[WC] hafnium niobium aluminum carbide (Hf3Nb3Al2C4) [P-3m1], nitrogen on the carbon site (next to 6 Nb), 1 in 12 (remark: doubtful: it includes the strain energy of another functional's geometry): ΔE_sub = -1.3 eV
[DFT-LDA] Mg2Cd6S3Se5 [Cm]: average volume per atom = 25 Å³ per atom
[DFT (PBE)] titanium selenide (TiSe2), vanadium on the titanium site in a sheet, 1 in 12: ΔE_sub = 1.5 eV
[r2SCAN meta-GGA] ZrS2 [P21/c] (remark: doubtful: it includes the strain energy of another functional's geometry): formation energy = -1.8 eV/atom [experiment: ZrS2 (P-3m1): formation enthalpy = -138 kcal/mol (298 K)]
[DFT (PBE)] antiferrodistortive TiSrO3, (100) surface, 11.1 Å film: EA = 3.6 eV [experiment: TiSrO3 (Pm-3m): electron affinity = 3.9 eV]
[HSE06 hybrid DFT] potassium iodide (KI), slab model of the (001) surface, about 10 Å thick: EA = 1.4 eV
[SCAN] CsCl-type HgLi, neutral vacant lithium site, 32-atom cell, Li-rich (remark: doubtful: it includes the strain energy of another functional's geometry): formation energy E_f = 1.2 eV
[r2SCAN meta-GGA] SnSi3Ge4 [P-43m]: length of lattice vector a = 5.684 Å